Computed values

With r2SCAN, we obtain for migration of the carbon interstitial in β-N₄Si₃ (No. 176) (path: the lowest for long-range travel along one line, charge -2) (remark: not checked against measurements) a migration barrier of 1.65 eV, a migration volume (positive if pressure raises the barrier) of -1.8 Å³, a slope of the migration barrier with tensile biaxial strain in the (001) plane of 57 meV/%, a slope of the migration barrier with tensile strain under uniaxial stress along [100] (minimum over orientations) of -171 meV/% and a slope of the migration barrier with tensile strain under uniaxial stress along [100] (maximum over orientations) of 154 meV/%. Calculations on the Al adatom on the C2/m CuAl(001) slab terminated by a plane of Al and Cu atoms (most stable ideal bulk termination, β = 125° cell setting) with r2SCAN (remark: this method missed its lab check on pure metals' adatoms) yield a migration barrier (along [0-10]) of 0.47 eV, an activation energy of diffusion, formation plus migration (along [0-10], stoichiometric crystal at 300 °C) of 0.92 eV, a migration barrier (across [0-10]) of 0.95 eV and an activation energy of diffusion, formation plus migration (across [0-10], stoichiometric crystal at 300 °C) of 1.39 eV.